Task: estimate the HSE06 result for Ta3Ag2 [I4/mmm].
Answer: density of states within about 0.2 eV of the Fermi level 0.475 states/eV per atom

Task: estimate the rVV10 result for a 2D sheet of NbS₂ [P6̄m2] (2 layers thick).
Answer: density of states within about 0.2 eV of the Fermi level 0.946 states/eV per atom

Task: estimate the r2SCAN+SOC result for Sr₂BiF₂ [I4/mmm].
Answer: density of states within about 0.2 eV of the Fermi level 0.145 states/eV per atom

Q: What does HISS give for PdGeBi [C2/m]?
A: The density of states within about 0.2 eV of the Fermi level is 0.291 states/eV per atom.

Q: What does LDA give for a (100)-oriented surface of In₄SbTe₃ [I4/mmm] (9.2 Å slab) (remark: doubtful)?
A: The density of states within about 0.2 eV of the Fermi level is 0.412 states/eV per atom.

Q: What does r2SCAN give for a (001)-oriented surface of Au₆Ag₅In [Immm] (6.1 Å slab)?
A: The density of states within about 0.2 eV of the Fermi level is 0.358 states/eV per atom.

Q: What does mBEEF give for a (110)-oriented surface of Y₃ScAg₂ [P4/mmm] (10.0 Å slab)?
A: The density of states within about 0.2 eV of the Fermi level is 1.034 states/eV per atom.

Q: What does rev-vdW-DF2 give for a (101) film of SrNi4Sn2 (about 8 Å thick, with Pt for the outermost Ni)?
A: The density of states within about 0.2 eV of the Fermi level is 0.707 states/eV per atom.

Q: What does HSE06 give for a (101̄0)-oriented surface of AuCrTe₂ [R3̄m] (4.6 Å slab)?
A: The density of states within about 0.2 eV of the Fermi level is 0.228 states/eV per atom, the spin polarisation near the Fermi level is 83.05 % and the largest spin moment on one atom is 4.051 μB.

Task: estimate the HISS+SOC result for a (0001)-oriented surface of Rh₃Ga₂Al₂ [R3̄m] (13.5 Å slab).
Answer: density of states within about 0.2 eV of the Fermi level 0.402 states/eV per atom

Task: estimate the PBEsol result for a (0001)-oriented surface of CaPd₃Au₂ [R3̄m] (7.0 Å slab).
Answer: density of states within about 0.2 eV of the Fermi level 0.511 states/eV per atom

Q: What does AM05 give for a (100)-oriented surface of MgMnPd₆ [I4mm] (3.9 Å slab)?
A: The density of states within about 0.2 eV of the Fermi level is 0.734 states/eV per atom, the spin polarisation near the Fermi level is 9.27 % and the largest spin moment on one atom is 4.030 μB.

Q: What does r2SCAN+SOC give for a (110)-oriented surface of Ti₃Ir₂Pt [P4/mmm] (8.1 Å slab)?
A: The density of states within about 0.2 eV of the Fermi level is 0.964 states/eV per atom.

Task: estimate the HSEsol result for a (110)-oriented surface of YZn₂Ge₂ [Cmcm] (7.8 Å slab).
Answer: density of states within about 0.2 eV of the Fermi level 0.321 states/eV per atom

Q: What does HSE06 give for a (101)-oriented surface of V₄SiSb₂ [I4/mcm] (6.3 Å slab)?
A: The density of states within about 0.2 eV of the Fermi level is 0.446 states/eV per atom.

Q: What does PBEsol give for the (110) surface of Ti4CN3 [P2/c] (7.6 Å film)?
A: The density of states within about 0.2 eV of the Fermi level is 0.299 states/eV per atom.

Q: What does HSE06 give for a (100)-oriented surface of Hf₂Co₂In [P4/mbm] (7.1 Å slab)?
A: The density of states within about 0.2 eV of the Fermi level is 0.521 states/eV per atom.

Task: estimate the vdW-DF result for a (101)-oriented surface of Nb₂Ru₃Al [P4/mmm] (11.7 Å slab).
Answer: density of states within about 0.2 eV of the Fermi level 0.642 states/eV per atom

Q: What does MS-B86bl give for a (101)-oriented surface of Y₃AgZn₂ [P4/mmm] (10.1 Å slab)?
A: The density of states within about 0.2 eV of the Fermi level is 0.944 states/eV per atom.

Q: What does LDA give for MnCoS2 [P-4m2]?
A: The density of states within about 0.2 eV of the Fermi level is 0.667 states/eV per atom and the mean Fermi velocity is 2.252 10⁵ m/s.

Q: What does N12 give for a (110)-oriented surface of Sr₃MgIn₂ [P4/mmm] (11.5 Å slab) (remark: doubtful)?
A: The density of states within about 0.2 eV of the Fermi level is 0.807 states/eV per atom.

Q: What does LDA give for ordered Zr₀.₅Ti₀.₅AsTe [Imm2]?
A: The density of states within about 0.2 eV of the Fermi level is 0.123 states/eV per atom.

Q: What does N12 give for a (110)-oriented surface of YRhSb [F4̄3m] (9.1 Å slab)?
A: The density of states within about 0.2 eV of the Fermi level is 0.711 states/eV per atom.

Q: What does r2SCAN give for a (110)-oriented surface of Y₃RhNi [P2₁/m] (13.7 Å slab)?
A: The density of states within about 0.2 eV of the Fermi level is 0.794 states/eV per atom.

Task: estimate the vdW-DF3-opt1 result for a (010)-oriented surface of YNbN₂ [Pnma] (6.5 Å slab).
Answer: density of states within about 0.2 eV of the Fermi level 0.507 states/eV per atom

Q: What does HSE12 give for a (101)-oriented surface of Nb₄ZnSi [P4/mcc] (5.9 Å slab)?
A: The density of states within about 0.2 eV of the Fermi level is 0.450 states/eV per atom.

Q: What does r2SCAN+SOC give for a (100)-oriented surface of YTaAl [P4/nmm] (10.1 Å slab)?
A: The density of states within about 0.2 eV of the Fermi level is 0.980 states/eV per atom.

Q: What does r2SCAN give for a (101)-oriented surface of Sc₃SnO [P4/mbm] (12.7 Å slab)?
A: The density of states within about 0.2 eV of the Fermi level is 0.857 states/eV per atom.

Q: What does vdW-DF-cx give for a (100)-oriented surface of ZrNi₂Si₂ [I4/mmm] (5.6 Å slab)?
A: The density of states within about 0.2 eV of the Fermi level is 0.803 states/eV per atom.

Task: estimate the r2SCAN result for a (110)-oriented surface of Ba₂As [Fm3̄m] (8.2 Å slab).
Answer: density of states within about 0.2 eV of the Fermi level 0.920 states/eV per atom

Task: estimate the vdW-DF3-opt2 result for a slab model of the (112̄0) surface of V₂IrC (ca. 7 Å thick, in the ordered crystal's own setting, outermost Ir sites occupied by Ru).
Answer: density of states within about 0.2 eV of the Fermi level 0.864 states/eV per atom

Q: What does HSE06+D3(BJ) give for PtTa₂S₆ [C2/m]?
A: The density of states within about 0.2 eV of the Fermi level is 0.061 states/eV per atom.